DFT results

Calculations on a Br-on-S substitution (BrS) in cubic CdS in F-43m with r2SCAN with HSE06 band edges + a hydrogenic model with r2SCAN's band mass (remark: this method missed its lab check) yield a transition level above valence band (+1/0) of 2.08 eV and a transition level below conduction band (+1/0) of 0.03 eV. In the lab, CdS (P63mc) shows a defect level below the conduction band of 32.5 meV (for Br, donor, S site) and a defect level below the conduction band of 0.03 eV (for Br, donor, on S site). Calculations on a C atom (bonded to 1 O at 1.44 Å and 3 Si at 1.90 to 1.93 Å; 2.5 Å from the defect's centre; 0.1 Å into the 4H-SiC from the interface) at interstitial H (charge +1; 2.1 Å into the 4H-SiC from the interface) in a stack of SiO<sub>2</sub>/4H-SiC(1-100) with r2SCAN ΔSCF on HSE06 geometries (remark: atoms' shifts narrowly missed their lab check; one small model of the interface) yield a core-level C 1s binding-energy shift (relative to the same atom without the defect) of 1.05 eV. With rev-vdW-DF2, we obtain for the reaction Ir(MeCp)(cod)* → Ir(cyclo[C(CH2)CHCHCHCH])(cod)* + H* on Ir(211) precovered with 7.7 CO per nm² (1.82 nm² cell, cod: 1,5-cyclooctadiene) a C-H distance in the transition state (breaking bond) of 1.43 Å, a magnitude of the transition state's imaginary frequency (rigid slab) of 487 cm-1, a net Bader charge on the adsorbate in the transition state of 0.53 e and a zero-point correction to the forward barrier of -0.11 eV. With r2SCAN, we obtain for an In atom (bonded to 4 O; 3.84 Å from the defect) at an O vacancy with one H 2.0 Å away (charge -1; as H on metal; the missing O was bonded to 3 In and 1 Zn; the metals nearest to the vacant site are Zn at 1.5 Å, In at 2.0 Å, In at 2.3 Å, In at 2.8 Å and In at 3.0 Å) in amorphous In-Zn-O with In:Zn = 1:1 (remark: such values missed their lab check, which had only other elements; a learned potential made the glass; it may ionize in a larger cell; metals trap two of the electrons, and in HSE06 such forms are almost never as stable as charge +1) a quadrupole coupling C_Q of ¹¹⁵In of 318 MHz and a field-gradient asymmetry η of 0.48.